First-principles data

Ba2Lu2O5 (P4/mmm), at 8 GPa
functional: r²SCAN
calculated minimum direct band gap: 2.557 eV

Au4CuGaAs (P4/mmm)
functional: r2SCAN+SOC
N(E) within ~0.2 eV of EF: 0.337 states/eV per atom

Sr2Si3GeO10 (P-1)
functional: MACE-MPA-0 (machine-learned potential)
remark: without LO-TO splitting
highest Γ-point phonon frequency: 929 cm^-1

LiCu2BiS4 (I-42m)
functional: HSE12
remark: doubtful
calculated minimum direct band gap: 0.663 eV